| Compound | Space group | System | Theory | Remark | Result |
|---|---|---|---|---|---|
| isolated Si adatom on an unsupported hBN monolayer | - | - | DFT-HSE06 | such sites, shapes and spins missed their lab check | net spin moment (charge 0) 2 μB; distance from the Si atom to its nearest neighbour, N (charge 0) 2.18 Å; Bader charge of the Si atom (charge 0) 0.11 e; net spin moment (charge -1) 1 μB; distance from the Si atom to its nearest neighbour, B (charge -1) 2.09 Å; Bader charge of the Si atom (charge -1) 0.08 e |
| wurtzite GaN | P63mc | interstitial Mg, charge +2 | DFT-PBEsol | - | distance from Mg to N (the 3 nearest N) 2.03 Å; stretching force constant between Mg and N (the 3 nearest N) 5.9 eV/Å²; distance from Mg to Ga (the 3 nearest Ga) 2.34 Å; stretching force constant between Mg and Ga (the 3 nearest Ga) 8.9 eV/Å²; distance from Mg to N (the 4th to 6th nearest N) 2.41 Å; stretching force constant between Mg and N (the 4th to 6th nearest N) -0.8 eV/Å² |